Calculations on rhombohedral MoW<sub>3</sub> (R-3m, no. 166) with DFT (r2SCAN) yield a principal component of the electric field gradient at the tungsten site of 3.82 ×10²¹ V/m², an EFG asymmetry parameter η at the W site of 0.17, a principal component of the electric field gradient at the molybdenum site of 1.53 ×10²¹ V/m², an EFG asymmetry parameter η at the Mo site of 0.00, a magnitude of the Mo quadrupole coupling constant of 0.816 MHz and a maximum molybdenum nuclear quadrupole resonance (NQR) frequency of 0.245 MHz.
Calculations on tetragonal Ag<sub>2</sub>CeO<sub>2</sub>Se<sub>2</sub>U (P4mm, no. 99) with DFT (r2SCAN) yield a principal component of the electric field gradient at the silver site of -1.84 ×10²¹ V/m², an EFG asymmetry parameter η at the Ag site of 0.46, a principal component of the electric field gradient at the oxygen site of -0.48 ×10²¹ V/m², an EFG asymmetry parameter η at the O site of 0.29, a magnitude of the O quadrupole coupling constant of 0.296 MHz and a maximum oxygen nuclear quadrupole resonance (NQR) frequency of 0.087 MHz.
Calculations on hexagonal CuHf<sub>3</sub>Ni<sub>2</sub>Zn<sub>3</sub> (P-62m, no. 189) with DFT (r2SCAN) yield a principal component of the electric field gradient at the zinc site of -2.90 ×10²¹ V/m², an EFG asymmetry parameter η at the Zn site of 0.59, a magnitude of the Zn quadrupole coupling constant of 8.54 MHz and a maximum zinc nuclear quadrupole resonance (NQR) frequency of 2.42 MHz.
Calculations on Nb2RhAl3 (P63/mmc) with DFT (r2SCAN) yield a principal component of the electric field gradient at the aluminum site of -1.23 ×10²¹ V/m², an EFG asymmetry parameter η at the Al site of 0.09, a magnitude of the Al quadrupole coupling constant of 4.36 MHz and a maximum aluminum nuclear quadrupole resonance (NQR) frequency of 1.31 MHz.
With r2SCAN+rVV10, we obtain for monoclinic C<sub>4</sub>H<sub>9</sub>NO<sub>2</sub> (C2/c, no. 15) a principal component of the electric field gradient at the nitrogen site of 2.32 ×10²¹ V/m², an EFG asymmetry parameter η at the N site of 0.08, a magnitude of the N quadrupole coupling constant of 1.15 MHz and a maximum nitrogen nuclear quadrupole resonance (NQR) frequency of 0.882 MHz.
Calculations on AgAuZn (P-6m2) with DFT (r2SCAN) yield a principal component of the electric field gradient at the silver site of -2.55 ×10²¹ V/m², an EFG asymmetry parameter η at the Ag site of 0.00, a principal component of the electric field gradient at the zinc site of 6.53 ×10²¹ V/m², an EFG asymmetry parameter η at the Zn site of 0.00, a magnitude of the Zn quadrupole coupling constant of 19.3 MHz and a maximum zinc nuclear quadrupole resonance (NQR) frequency of 5.78 MHz.
Calculations on hexagonal CNb<sub>2</sub>Se (P6<sub>3</sub>/mmc, no. 194) with DFT (r2SCAN) yield a principal component of the electric field gradient at the selenium site of 8.60 ×10²¹ V/m² and an EFG asymmetry parameter η at the Se site of 0.00.
With r2SCAN+U+rVV10, we obtain for trigonal Cl<sub>6</sub>CrCsPb (P312, no. 149) a principal component of the electric field gradient at the chromium site of 0.013 ×10²¹ V/m², an EFG asymmetry parameter η at the Cr site of 0.07, a magnitude of the Cr quadrupole coupling constant of 0.046 MHz, a maximum chromium nuclear quadrupole resonance (NQR) frequency of 0.023 MHz, a principal component of the electric field gradient at the chlorine site of 10.3 ×10²¹ V/m² and an EFG asymmetry parameter η at the Cl site of 0.74.
With DFT (r2SCAN), we obtain for orthorhombic MgRhSc<sub>2</sub> (Immm, no. 71) a principal component of the electric field gradient at the scandium site of -1.92 ×10²¹ V/m², an EFG asymmetry parameter η at the Sc site of 0.45, a magnitude of the Sc quadrupole coupling constant of 10.2 MHz, a maximum scandium nuclear quadrupole resonance (NQR) frequency of 2.14 MHz, a principal component of the electric field gradient at the magnesium site of 1.14 ×10²¹ V/m² and an EFG asymmetry parameter η at the Mg site of 0.58.
Calculations on orthorhombic InLa<sub>3</sub>Sn<sub>4</sub> (Fmm2, no. 42) with DFT (r2SCAN) yield a principal component of the electric field gradient at the indium site of 5.64 ×10²¹ V/m², an EFG asymmetry parameter η at the In site of 0.11, a magnitude of the In quadrupole coupling constant of 105 MHz and a maximum indium nuclear quadrupole resonance (NQR) frequency of 17.5 MHz.
With r2SCAN+rVV10, we obtain for rhombohedral Cs<sub>3</sub>Np<sub>3</sub>Se<sub>8</sub>Sn (R-3m, no. 166) a principal component of the electric field gradient at the cesium site of -12.5 ×10²¹ V/m², an EFG asymmetry parameter η at the Cs site of 0.53, a magnitude of the Cs quadrupole coupling constant of 1.03 MHz, a maximum cesium nuclear quadrupole resonance (NQR) frequency of 0.215 MHz, a principal component of the electric field gradient at the tin site of -1.05 ×10²¹ V/m² and an EFG asymmetry parameter η at the Sn site of 0.00.
With DFT (r2SCAN), we obtain for YCr2Si2C (P4/mmm) a principal component of the electric field gradient at the yttrium site of -3.34 ×10²¹ V/m², an EFG asymmetry parameter η at the Y site of 0.00, a principal component of the electric field gradient at the chromium site of -5.47 ×10²¹ V/m², an EFG asymmetry parameter η at the Cr site of 0.70, a magnitude of the Cr quadrupole coupling constant of 19.8 MHz and a maximum chromium nuclear quadrupole resonance (NQR) frequency of 10.7 MHz.
Calculations on Y2ScMg6 (P6/mmm) with DFT (r2SCAN) yield a principal component of the electric field gradient at the magnesium site of 1.33 ×10²¹ V/m², an EFG asymmetry parameter η at the Mg site of 0.08, a magnitude of the Mg quadrupole coupling constant of 6.42 MHz and a maximum magnesium nuclear quadrupole resonance (NQR) frequency of 1.92 MHz.
With DFT (r2SCAN), we obtain for Ag7Zn2Al3 (P2/m) a principal component of the electric field gradient at the zinc site of -3.13 ×10²¹ V/m², an EFG asymmetry parameter η at the Zn site of 0.73, a magnitude of the Zn quadrupole coupling constant of 9.23 MHz and a maximum zinc nuclear quadrupole resonance (NQR) frequency of 2.55 MHz.
With DFT (r2SCAN), we obtain for trigonal P<sub>2</sub>VW (P-3m1, no. 164) a principal component of the electric field gradient at the vanadium site of -1.24 ×10²¹ V/m², an EFG asymmetry parameter η at the V site of 0.00, a magnitude of the V quadrupole coupling constant of 1.56 MHz, a maximum vanadium nuclear quadrupole resonance (NQR) frequency of 0.334 MHz, a principal component of the electric field gradient at the tungsten site of -10.6 ×10²¹ V/m² and an EFG asymmetry parameter η at the W site of 0.00.
With DFT (r2SCAN), we obtain for tetragonal Co<sub>2</sub>CuPd<sub>9</sub> (P4/mmm, no. 123) a principal component of the electric field gradient at the cobalt site of -2.81 ×10²¹ V/m², an EFG asymmetry parameter η at the Co site of 0.00, a magnitude of the Co quadrupole coupling constant of 28.6 MHz, a maximum cobalt nuclear quadrupole resonance (NQR) frequency of 6.12 MHz, a principal component of the electric field gradient at the copper site of 0.25 ×10²¹ V/m² and an EFG asymmetry parameter η at the Cu site of 0.00.
With DFT (r2SCAN), we obtain for CaGeO3 (R-3) a principal component of the electric field gradient at the calcium site of 0.113 ×10²¹ V/m², an EFG asymmetry parameter η at the Ca site of 0.00, a magnitude of the Ca quadrupole coupling constant of 0.111 MHz, a maximum calcium nuclear quadrupole resonance (NQR) frequency of 0.024 MHz, a principal component of the electric field gradient at the germanium site of 0.83 ×10²¹ V/m² and an EFG asymmetry parameter η at the Ge site of 0.00.
With DFT (r2SCAN), we obtain for orthorhombic AuInLa (Pnma, no. 62) a principal component of the electric field gradient at the lanthanum site of 2.83 ×10²¹ V/m², an EFG asymmetry parameter η at the La site of 0.56, a magnitude of the La quadrupole coupling constant of 14.1 MHz, a maximum lanthanum nuclear quadrupole resonance (NQR) frequency of 2.92 MHz, a principal component of the electric field gradient at the indium site of 9.43 ×10²¹ V/m² and an EFG asymmetry parameter η at the In site of 0.11.
Calculations on Ca3MnI8 (R-3m) with r2SCAN+U+rVV10 yield a principal component of the electric field gradient at the calcium site of 0.51 ×10²¹ V/m², an EFG asymmetry parameter η at the Ca site of 0.05, a magnitude of the Ca quadrupole coupling constant of 0.506 MHz, a maximum calcium nuclear quadrupole resonance (NQR) frequency of 0.108 MHz, a principal component of the electric field gradient at the manganese site of -0.074 ×10²¹ V/m² and an EFG asymmetry parameter η at the Mn site of 0.03.
With r2SCAN+rVV10, we obtain for Cs2Pb2SeS2 (C2/m) a principal component of the electric field gradient at the cesium site of -7.09 ×10²¹ V/m², an EFG asymmetry parameter η at the Cs site of 0.52, a magnitude of the Cs quadrupole coupling constant of 0.588 MHz, a maximum cesium nuclear quadrupole resonance (NQR) frequency of 0.123 MHz, a principal component of the electric field gradient at the lead site of -7.92 ×10²¹ V/m² and an EFG asymmetry parameter η at the Pb site of 0.69.
Calculations on tetragonal InMo<sub>4</sub>Ti<sub>5</sub> (P4/mmm, no. 123) with DFT (r2SCAN) yield a principal component of the electric field gradient at the indium site of -7.60 ×10²¹ V/m², an EFG asymmetry parameter η at the In site of 0.00, a magnitude of the In quadrupole coupling constant of 142 MHz and a maximum indium nuclear quadrupole resonance (NQR) frequency of 23.7 MHz.
With DFT (r2SCAN), we obtain for orthorhombic AuNbTiZn (Pmmm, no. 47) a principal component of the electric field gradient at the titanium site of 3.54 ×10²¹ V/m², an EFG asymmetry parameter η at the Ti site of 0.11, a magnitude of the Ti quadrupole coupling constant of 21.1 MHz, a maximum titanium nuclear quadrupole resonance (NQR) frequency of 4.52 MHz, a principal component of the electric field gradient at the niobium site of 3.93 ×10²¹ V/m² and an EFG asymmetry parameter η at the Nb site of 0.28.
With DFT (r2SCAN), we obtain for monoclinic Ni<sub>2</sub>Zn (P2/m, no. 10) a principal component of the electric field gradient at the zinc site of 1.45 ×10²¹ V/m², an EFG asymmetry parameter η at the Zn site of 0.99, a magnitude of the Zn quadrupole coupling constant of 4.28 MHz and a maximum zinc nuclear quadrupole resonance (NQR) frequency of 1.13 MHz.
With r2SCAN+rVV10, we obtain for orthorhombic CdCsHSe<sub>2</sub> (Cmme, no. 67) a principal component of the electric field gradient at the hydrogen site of 0.23 ×10²¹ V/m², an EFG asymmetry parameter η at the H site of 0.17, a magnitude of the H quadrupole coupling constant of 0.016 MHz, a maximum hydrogen nuclear quadrupole resonance (NQR) frequency of 0.012 MHz, a principal component of the electric field gradient at the selenium site of 6.45 ×10²¹ V/m² and an EFG asymmetry parameter η at the Se site of 0.12.
With DFT (r2SCAN), we obtain for hexagonal AlGdNi (P-62m, no. 189) a principal component of the electric field gradient at the gadolinium site of 8.03 ×10²¹ V/m², an EFG asymmetry parameter η at the Gd site of 0.74, a magnitude of the Gd quadrupole coupling constant of 247 MHz, a maximum gadolinium nuclear quadrupole resonance (NQR) frequency of 134 MHz, a principal component of the electric field gradient at the aluminum site of -1.00 ×10²¹ V/m² and an EFG asymmetry parameter η at the Al site of 0.52.
With DFT (r2SCAN), we obtain for monoclinic MnNi<sub>4</sub>Sb (C2/m, no. 12) a principal component of the electric field gradient at the manganese site of 3.46 ×10²¹ V/m², an EFG asymmetry parameter η at the Mn site of 0.56, a magnitude of the Mn quadrupole coupling constant of 27.6 MHz, a maximum manganese nuclear quadrupole resonance (NQR) frequency of 7.85 MHz, a principal component of the electric field gradient at the antimony site of -4.61 ×10²¹ V/m² and an EFG asymmetry parameter η at the Sb site of 0.71.
Calculations on monoclinic CrMnO<sub>6</sub>Y<sub>2</sub> (P2<sub>1</sub>/c, no. 14) with r2SCAN+U yield a principal component of the electric field gradient at the yttrium site of -7.15 ×10²¹ V/m², an EFG asymmetry parameter η at the Y site of 0.29, a principal component of the electric field gradient at the manganese site of -1.91 ×10²¹ V/m², an EFG asymmetry parameter η at the Mn site of 0.56, a magnitude of the Mn quadrupole coupling constant of 15.3 MHz and a maximum manganese nuclear quadrupole resonance (NQR) frequency of 4.34 MHz.
Calculations on LiMg3Zn (Cmcm) with DFT (r2SCAN) yield a principal component of the electric field gradient at the lithium site of 0.00 ×10²¹ V/m², a principal component of the electric field gradient at the zinc site of 1.24 ×10²¹ V/m², an EFG asymmetry parameter η at the Zn site of 0.20, a magnitude of the Zn quadrupole coupling constant of 3.65 MHz and a maximum zinc nuclear quadrupole resonance (NQR) frequency of 1.09 MHz.
With r2SCAN+rVV10, we obtain for triclinic C<sub>20</sub>H<sub>18</sub>I<sub>2</sub>N<sub>2</sub>O<sub>6</sub>Pd (P-1, no. 2) a principal component of the electric field gradient at the nitrogen site of -1.73 ×10²¹ V/m², an EFG asymmetry parameter η at the N site of 0.77, a magnitude of the N quadrupole coupling constant of 0.856 MHz, a maximum nitrogen nuclear quadrupole resonance (NQR) frequency of 0.808 MHz, a principal component of the electric field gradient at the iodine site of 71.0 ×10²¹ V/m² and an EFG asymmetry parameter η at the I site of 0.16.
Calculations on Ni3Au2Ga2 (R-3m) with DFT (r2SCAN) yield a principal component of the electric field gradient at the gallium site of 6.67 ×10²¹ V/m², an EFG asymmetry parameter η at the Ga site of 0.00, a magnitude of the Ga quadrupole coupling constant of 27.6 MHz and a maximum gallium nuclear quadrupole resonance (NQR) frequency of 13.8 MHz.
Calculations on triclinic C<sub>12</sub>H<sub>12</sub>CdCl<sub>2</sub>N<sub>2</sub>O<sub>2</sub> (P-1, no. 2) with r2SCAN+rVV10 yield a principal component of the electric field gradient at the oxygen site of 15.9 ×10²¹ V/m², an EFG asymmetry parameter η at the O site of 0.66, a magnitude of the O quadrupole coupling constant of 9.85 MHz, a maximum oxygen nuclear quadrupole resonance (NQR) frequency of 2.76 MHz, a principal component of the electric field gradient at the chlorine site of -7.89 ×10²¹ V/m² and an EFG asymmetry parameter η at the Cl site of 0.50.
With DFT (r2SCAN), we obtain for tetragonal Ni<sub>2</sub>PtRhSi<sub>2</sub> (P4mm, no. 99) a principal component of the electric field gradient at the nickel site of 1.89 ×10²¹ V/m², an EFG asymmetry parameter η at the Ni site of 0.55, a magnitude of the Ni quadrupole coupling constant of 7.39 MHz, a maximum nickel nuclear quadrupole resonance (NQR) frequency of 3.88 MHz, a principal component of the electric field gradient at the rhodium site of -3.87 ×10²¹ V/m² and an EFG asymmetry parameter η at the Rh site of 0.00.